First-principles data

At the DFT (r2SCAN) level, an Y–O defect pair ($\mathrm{Y_{La}}$–$\mathrm{O_{i}}$) in hexagonal La$_2$O$_3$ (space group P-3m1, No. 164) (charge state +2, at the O site coordinated by 4 La at 2.37–2.45 Å) (remark: such values missed their lab check, which had only other elements) shows an initial-state La 3d core-level binding energy shift relative to the pristine crystal for an atom 3.0 Å from the defect center of 0.27 eV, an initial-state ΔE$_B$(La 3d), defective minus perfect crystal, for a single atom 3.2 Å from the defect centre (lower signed value of 2 site types there) of 0.21 eV, a La 3d BE shift vs. defect-free bulk in the initial-state approximation (single atom 3.2 Å from the defect centre, higher-valued of 2 environments at this distance) of 0.27 eV and an initial-state La 3d core-level binding energy shift relative to the pristine crystal for an atom 3.7 Å from the defect center of 0.14 eV.